Simulation summary

tetragonal Mn$_{5}$Sc$_{2}$S$_{8}$ (I$\bar{4}$m2, no. 119) | DFT-r2SCAN | bulk modulus 42 GPa
tetragonal ordered Ga$_{0.5}$Al$_{0.5}$Bi (I$\bar{4}$2d, no. 122) | DFT (LDA) | bulk modulus 46 GPa